At the DFT-r2SCAN level, ErNiGe2 (Immm) shows a shortest Ni–Ge distance of 2.33 Å, a shortest Er–Ge distance of 2.87 Å and a shortest Er–Ni distance of 3.07 Å.
At the r²SCAN+rVV10 level, Cs2Mg3Br8 (C2/m) shows a b-axis hole mass mh,b of 1.4 m_0, a hole effective mass at 23 degrees from the crystallographic c direction of 7.7 m_0 and a hole effective mass mh* at 16° to the [101] axis of 9.9 m_0.
At the r²SCAN+rVV10 level, Rb4Zn7As7 (Cmcm) shows a L* of 61, an a* of -1, a b* value of -5 and a chroma (C*ab) of 5.
At the r²SCAN+rVV10 level, cubic K2TeBr6 (Fm-3m) shows a compression modulus of 17 GPa.
At the DFT-r2SCAN level, PdAl (R-3) shows a resistivity × MFP, worst axis of 39.9 ×10⁻¹⁶ Ω m².
According to DFT-r2SCAN, SrCa8Ir2 (C2/m) has a DOS at EF of 0.65 per eV per atom.
According to r²SCAN+U, CeTa3O9 (C2/m) has an enthalpy of formation of -3.40 eV atom⁻¹.
According to DFT-r2SCAN, Sc2CoZn (Fm-3m) has a real relative permittivity (n² − k²) at 633 nm of 4.4 and an imaginary relative permittivity (2nk) at 633 nm of 18.
At the r²SCAN+rVV10 level, Ba2Ag3AuSb4 (P-4m2) shows an enthalpy of formation of -0.59 eV atom⁻¹.
According to DFT-r2SCAN, LaSc5Ru6 (Immm) has a L* of 74, an a* of -1, a b* value of 6 and a chroma (C*ab) of 6.
According to DFT-r2SCAN, Sc9HfAl2 (P4/mmm) has a magnetization M of 0.00 μB/atom.
According to r²SCAN shifted to the HSE06 gap, Rb3TlV2O8 (P-3m1) has an optical absorption edge at 1 μm⁻¹ (direct transitions only) of 4.22 eV, a theoretical absorption edge offset above Eg of 0.17 eV, an optical absorption edge at 10 μm⁻¹ (direct transitions only) of 5.20 eV, an α_dir(589 nm) of 0.00 per μm and an ideal solar cell efficiency for a 0.5 μm thick absorber with direct absorption only of 0.0 %.
According to DFT-r2SCAN, CaW2B6 (Immm) (remark: metallic, and in good metals electrons carry most of the heat) has a bulk/shear modulus ratio of 1.40, a longitudinal sound velocity of 7.43 km s⁻¹, a shear sound velocity of 4.49 km s⁻¹, a mean acoustic wave velocity of 4.97 km s⁻¹, a Debye temperature of 678 K and a κph,min of 1.9 W/(m·K).
At the DFT-r2SCAN level, Cu3Se2 (R3m) shows a 3d orbital population per Cu atom (occupied states) of 9.7, a normalized first moment of the occupied Cu 3d projected density of states about EF of -2.40 eV, a 4p orbital population per Se atom (occupied states) of 4.9 and a normalized first moment of the occupied Se 4p projected density of states about EF of -3.97 eV.
According to r²SCAN + spin-orbit coupling, FrSbS2 (C2/c) has a spin splitting ΔEVB of 0.00 meV, a valence-band linear Rashba/Dresselhaus spin-splitting coefficient of 0.00 eV Å, a conduction-band spin splitting Δc of 0.00 meV and a conduction-band spin-splitting coefficient α of 0.00 eV Å.
According to DFT-r2SCAN, ordered MgHf0.5Zr0.5 (P4mm) has an interband imaginary permittivity ε″ at 3 eV of 16 and an interband imaginary permittivity ε″ at 5 eV of 5.7.